Calculated properties

Q: What does r2SCAN molecular dynamics give for one impact of a neutral 25 eV He atom on bare W(100) (incident along the normal, on a line that passes 1.86 Å from W at the top and 1.99 Å from W at the top, slab at 0 K, depths below the host's highest atom, negative above it) (remark: one trajectory, not a mean)?
A: The kinetic energy of the projectile at t = 0.4 fs is 24.93 eV, the kinetic energy of the projectile at t = 2.3 fs is 24.77 eV, the kinetic energy of the projectile at t = 4.1 fs is 24.40 eV, the kinetic energy of the projectile at t = 6 fs is 23.60 eV, the kinetic energy of the projectile at t = 8 fs is 22.00 eV and the kinetic energy of the projectile at t = 10 fs is 19.35 eV.